Computed values

SrCdSi [I-4m2] was studied in PBEsol, where its resistivity at 300 K equals 62.4 μΩ cm.